First-principles data

Formula, Symmetry, Functional, Density of states within about 0.2 eV of the Fermi energy [states/eV per atom]
SrSb2, P2_1/m, GGA-PBEsol, 0.250